crystal	symmetry	system	functional	remark	result	lab value
CuAlGe2As4	I-4	-	r2SCAN meta-GGA	-	net moment 0.00 μB per atom	-
LuBiCl6	R3	-	DFT (PBEsol)	-	density 3.80 g/cm³; energy above competing phases 0 meV/atom	-
WMoB4	Pmmn	(101) surface	r2SCAN meta-GGA	-	work function 4.37 eV	-
YNiBi	P63mc	temperature: 300	Boltzmann equation in PET-MAD, on a structure that the potential relaxed and DFT didn't	without scattering by electrons	mean lattice thermal conductivity at 300 K by the Boltzmann equation in a learned potential 3.10 W/(m K); lattice thermal conductivity in its best direction at 300 K by the Boltzmann equation in a learned potential 3.18 W/(m K); lattice thermal conductivity in its worst direction at 300 K by the Boltzmann equation in a learned potential 2.92 W/(m K); ratio of the best direction's lattice thermal conductivity to the worst's at 300 K by the Boltzmann equation in a learned potential 1.09; mean lattice thermal conductivity with one isotope of each element at 300 K by the Boltzmann equation in a learned potential 3.11 W/(m K); lattice thermal conductivity along a at 300 K by the Boltzmann equation in a learned potential 3.18 W/(m K)	-
Ba4LaO5	I4	(101) surface plane	r2SCAN meta-GGA	-	surface energy 0.50 J/m²	-
CaAs2O6	P-31m	wavelength: 193, thickness: 2000, diameter: 80, bias: 5, gap: HSE06, bands: semilocal	a photodiode's simulation (drift-diffusion, with HSE06's gap and AMSET on r2SCAN's bands)	-	photodiode bandwidth 5.29 GHz; quantum efficiency at 193 nm 100 %; bandwidth-efficiency product 5.29 GHz; saturation current density 491.3 A/cm²	-
Ca2BN2Cl	R-3m	-	r2SCAN meta-GGA	-	bulk modulus 61 GPa	-
BaC7	Cmmm	spin-orbit: if heavy	phonons alone in r2SCAN, at 300 K	-	phonon-limited resistivity at 300 K in r2SCAN, with any correction for spin-orbit coupling 17.05 μΩ cm; mean free path of electrons at 300 K in r2SCAN, with any correction for spin-orbit coupling 9.2 nm	-
SnTa2O6	P-31m	-	HSE06 hybrid DFT	-	complexity factor of the holes in HSE06 1.0; hole mass in HSE06, in the lightest direction 0.52 mₑ; hole mass in HSE06, in the heaviest direction 0.67 mₑ; least vertical distance from the holes' band to the next, near its edge, in HSE06 2.77 eV; assured complexity factor of the holes in HSE06 1.0; assured density-of-states mass of the holes in HSE06 0.60 mₑ	-
Co3NiSi4	R3	-	r2SCAN meta-GGA	-	ratio of the second-greatest to the greatest of the three principal plasma energies 1; share of sunlight that a flat surface absorbs 55 %; transmittance of daylight through a film 10 nm thick 25 %; plasmonic quality −ε1/ε2 at 300 nm 0.00; reflectance at 300 nm 38 %; contrast of the reflectance between polarisations at 300 nm 0 points	-
Rb4O	Cmmm	-	optB86b-vdW	-	density 2.33 g/cm³; energy above competing phases 18 meV/atom; states at Fermi level 0.47 per eV per atom	-
MgMnF4	P21/c	-	r2SCAN+U	-	net moment 0.00 μB per atom	-
Zr4CN3	P-3m1	(10-10) surface plane	r2SCAN meta-GGA	-	surface energy 2.02 J/m²	-
β-Ga2O3	C2/m	-	HISS	-	calculated band gap by HISS 5.34 eV; calculated excess of the least direct gap over the band gap by HISS 0.00 eV	band gap 4.66 eV
NiRh3O6	R3	-	r2SCAN meta-GGA	-	energy of formation -0.95 eV per atom	-
Fe2Co	P-3m1	-	r2SCAN meta-GGA	-	shear modulus 113 GPa; Young's modulus 286 GPa	-